DFT results

At the PBEsol level, Au5Sn (R32) shows a resistivity times mean free path, ρλ (along c) of 15.41 10⁻¹⁶ Ω m².

According to PBEsol, Ag (Fm-3m) (-0.75% biaxial strain in the (001) plane) has a resistivity times mean free path, ρλ (along c) of 8.323 10⁻¹⁶ Ω m².

At the PBEsol level, CuNiAl₃ (P3m1) (at the lattice parameters of PtNiAl₃) shows a resistivity times mean free path, ρλ (along c) of 18.98 10⁻¹⁶ Ω m².

At the PBEsol level, Be (P6₃/mmc) (+2.4% uniaxial deformation along [0001]) shows a resistivity times mean free path, ρλ (along c) of 29.45 10⁻¹⁶ Ω m² and a uniaxial stress, positive in tension of 8.864 GPa.

At the LDA level, epsilon-HfH2 (I4/mmm) shows a resistivity times mean free path, ρλ (along c) of 17.86 10⁻¹⁶ Ω m².

At the PBEsol level, ordered Hf₀.₅Ti₀.₅N (P4/mmm) (m/n superlattice, m = 1, n = 1) shows a resistivity times mean free path, ρλ (along c) of 6.114 10⁻¹⁶ Ω m².

According to r²SCAN, hcp Zn (P63/mmc) (+2.4% biaxial strain in the (0001) plane, other dimensions held) has a resistivity times mean free path, ρλ (along c) of 6.960 10⁻¹⁶ Ω m², an energy relative to the unstrained cell of 12.22 meV/atom and a mean in-plane stress, positive in tension of 4.915 GPa.

At the PBE level, rock-salt HfC (Fm3̄m) (+1.5% uniaxial deformation along [001]) shows a resistivity times mean free path, ρλ (along c) of 26.45 10⁻¹⁶ Ω m², an energy relative to the unstrained cell of 3.843 meV/atom and a uniaxial stress, positive in tension of 6.480 GPa.

At the r²SCAN level, LaAl₂Ge₂ (P3̄m1) (-1% uniaxial deformation along [0001]) shows a resistivity times mean free path, ρλ (along c) of 78.92 10⁻¹⁶ Ω m², an energy relative to the unstrained cell of 0.564 meV/atom and a uniaxial stress, positive in tension of -0.961 GPa.

According to PBEsol, TaNbMoC2 (R3m) (on the lattice of ZrNbMoC2) has a resistivity times mean free path, ρλ (along c) of 7.504 10⁻¹⁶ Ω m².

At the PBEsol level, cubic ReO₃ ((111)-plane biaxial strain: -1%) shows a resistivity times mean free path, ρλ (along c) of 12.72 10⁻¹⁶ Ω m², an energy relative to the unstrained cell of 2.503 meV/atom and a mean in-plane stress, positive in tension of -3.113 GPa.

At the PBEsol level, Ru2Al3 (I4/mmm) shows a resistivity times mean free path, ρλ (along c) of 30.20 10⁻¹⁶ Ω m².